Computed values

| Formula | Symmetry | System | Method | Remark | Result | experiment |
|---|---|---|---|---|---|---|
| Ir-Zn-Ga compound Ir$_{3}$Zn$_{2}$Ga | Cmmm, No. 65 | (010) surface, film thickness 12.7 Å | OFR2 | - | mean density of states in a window of roughly ±0.2 eV centred on E$_{F}$ 0.707 states/eV per atom | - |
| Pt-Pd compound Pt$_{2}$Pd | I4/mmm, No. 139 | platinum-site nickel, 1/18 substitution | optB88-vdW | doubtful | net μ$_{spin}$ per cell 1.734 μB | - |
| In2B5N7 | Cm | Si substituting for B (site 4 of 5), 1 in 15 | r²SCAN+rVV10 | - | largest single-site spin moment (m$_{max}$) 0.099 μB | - |
| Ba-Ga compound BaGa$_{3}$ | P6$_{3}$/mmc, No. 194 | (10-11) surface, film thickness 14.5 Å | PET-OMat-S (machine-learned potential) | - | surface energy σ 0.49 J m⁻² | - |
| strontium aluminum oxide (SrAl$_{4}$O$_{7}$) | C2/c, No. 15 | aluminum-site scandium (site 2 of 2), 1/8 substitution | revM06 | - | calculated largest gap near E$_{F}$ 7.198 eV; calculated HOMO-LUMO gap 7.198 eV | SrAl4O7 (C2/c): optical gap 5.11 eV (powder, doped with 15% Dy3+, combustion synthesis, UV absorption) |
| iron nitride (FeN$_{2}$) | Pnnm, No. 58 | (010) surface, film thickness 9.1 Å | r²SCAN | - | magnetic moment per atom 0.60 μB per atom | - |
| Fe-Co compound Fe$_{2}$Co | I4/mmm, No. 139 | neutral missing cobalt atom, 27-atom supercell | r²SCAN | - | mean density of states in a window of roughly ±0.4 eV centred on E$_{F}$ 0.394 states/eV per atom; near-E$_{F}$ spin polarization -34.41 %; net μ$_{spin}$ per cell 65.51 μB; largest single-site spin moment (m$_{max}$) 3.037 μB | - |
| Zr-Pt-In compound ZrPtIn | F-43m, No. 216 | platinum-site nickel, 1/8 substitution | HSE | doubtful: the average over energy may be far from the value at the Fermi level itself, and can even change the other way | mean density of states in a window of roughly ±0.4 eV centred on E$_{F}$ 1.034 states/eV per atom | - |